Calculated properties

At the r2SCAN meta-GGA level, Ca2Pt2In in C2/c shows a shortest Ca nearest-neighbour distance of 3.024 Å and a distance from Ca to its farthest first-shell neighbor of 3.774 Å.